Within r²SCAN, tetragonal HfVN [P4/nmm, No. 129] is found to have a formation energy of -1.37 eV per atom.

orthorhombic Pd<sub>6</sub>Au<sub>5</sub>Bi [Immm, No. 71] was studied in r²SCAN, where its formation energy equals -0.16 eV per atom.

Within r²SCAN+U, LiBaVF6 [C2] is found to have a formation energy of -3.55 eV per atom.

orthorhombic V<sub>2</sub>Ni<sub>3</sub>Ga [Cmmm, No. 65] was studied in r²SCAN, where its field gradient Vzz (V) equals -0.81 ×10²¹ V/m², its field gradient's asymmetry (V) equals 0.05, its quadrupole coupling size (V) equals 1.02 MHz, its highest NQR line (V) equals 0.219 MHz, its field gradient Vzz (Ga) equals 3.90 ×10²¹ V/m² and its field gradient's asymmetry (Ga) equals 0.25.

Within r²SCAN, trigonal CaYPuO<sub>6</sub> [P-31c, No. 163] is found to have an electron density of states mass of 14 m_e, an effective density of conduction states at 300 K of 1.4e+21 per cm³, a distance to the next conduction band of its spin of 0.00 eV, a distance to the conduction bottom of the other spin of 0.14 eV, a hole mass of 5.0 m_e and a hole density of states mass of 4.3 m_e.

Within r²SCAN+rVV10, monoclinic Na<sub>2</sub>UO<sub>2</sub>Cl<sub>4</sub> [C2/m, No. 12] is found to have a distance to the next valence band of 0.00 eV.

Within r²SCAN, monoclinic La<sub>4</sub>Rh<sub>2</sub>Ga [Cc, No. 9] is found to have a bulk modulus of 51 GPa.

orthorhombic Na<sub>2</sub>CaHgSb<sub>2</sub> [Pmc2<sub>1</sub>, No. 26] was studied in r²SCAN+rVV10, where its volume equals 27.4 Å³ per atom.

hexagonal HfCu<sub>2</sub> [P6/mmm, No. 191] was studied in r²SCAN, where its elastic constant (C11) equals 248 GPa, its elastic constant (C12) equals 120 GPa, its elastic constant (C13) equals 96.7 GPa, its elastic constant (C33) equals 177 GPa and its elastic constant (C44) equals 47.5 GPa.

rhombohedral K<sub>4</sub>Ru(NO<sub>2</sub>)<sub>6</sub> [R-3, No. 148] was studied in r²SCAN shifted to the HSE06 gap, where its refractive index at long wavelengths equals 1.74, its electronic permittivity equals 3.01, its refractive index at 589 nm equals 1.80, its birefringence at long wavelengths equals 0.012, its birefringence at 589 nm equals 0.012 and its Abbe number equals 16.

LaAgSbF [P4/nmm] was studied in r²SCAN, where its energy above hull equals 54 meV/atom, its cohesive energy equals 4.55 eV/atom, its density equals 7.50 g/cm³ and its formation energy with spin-orbit coupling equals -1.989 eV/atom.

Within r²SCAN+rVV10 shifted to the HSE06 gap, orthorhombic C<sub>10</sub>H<sub>10</sub>Cl<sub>4</sub>N<sub>6</sub>Zn [Cmc2<sub>1</sub>, No. 36] is found to have a refractive index at long wavelengths of 1.72, an electronic permittivity of 2.97, a refractive index at 589 nm of 1.76, a birefringence at long wavelengths of 0.249, a birefringence at 589 nm of 0.280 and a Abbe number of 27.

Within r²SCAN, monoclinic Nb<sub>2</sub>RuSi<sub>2</sub> [C2/m, No. 12] is found to have an absorption of a small sphere in water (400 to 700 nm) of 12 μm²/μm³ and an absorption of a small sphere in water (700 to 1350 nm) of 3.9 μm²/μm³.

Within r²SCAN, orthorhombic YAlTiO<sub>5</sub> [Pbam, No. 55] is found to have an electrons per atom (filled shells, Y 4d) of 1.1, a band centre from the valence band top (filled shells, Y 4d) of -2.48 eV, an electrons per atom (filled shells, Al 3p) of 0.6, a band centre from the valence band top (filled shells, Al 3p) of -3.49 eV, an electrons per atom (filled shells, Ti 3d) of 2.0 and a band centre from the valence band top (filled shells, Ti 3d) of -3.00 eV.

Within r²SCAN, cubic RbEuIrH<sub>6</sub> [F-43m, No. 216] is found to have a magnetisation of 0.67 T.

Within r²SCAN, tetragonal La<sub>2</sub>RhPdP<sub>2</sub>O<sub>2</sub> [P-4m2, No. 115] is found to have a nearest neighbours (Pd–P) of 2.37 Å, a nearest neighbours (Rh–P) of 2.37 Å and a nearest neighbours (La–O) of 2.38 Å.